Simulation summary

1. hydroxylated α-cristobalite SiO2(101) (single silanols, 4.9 OH/nm²), C atom (in C4H10Ga; bonded to 2 H, C and Ga; one of 2 alike) of the adsorbed product of the step O-H* + GaEt3 → O-GaEt2* + C2H6, coverage 0.61 × 10¹⁴ cm⁻²: HSE06 ΔSCF on r2SCAN+rVV10 geometries (remark: not checked against measurements; the product may have lower forms) core-level C 1s binding-energy shift (relative to C bonded to 2 H, C and Ga in gaseous GaEt3) -0.36 eV